DFT results

According to r2SCAN+rVV10, PtS5SeSn2 in Cm, No. 8 has a mean separation ⟨d⟩ between selenium and its 3 closest neighbors of 2.622 Å and a mean separation ⟨d⟩ between sulfur and its 3 closest neighbors of 2.513 Å.

At the r2SCAN meta-GGA level, Zn2SnTe2Se2 in P2 shows a mean separation ⟨d⟩ between selenium and its 3 closest neighbors of 2.521 Å and a mean separation ⟨d⟩ between tellurium and its 3 closest neighbors of 2.684 Å.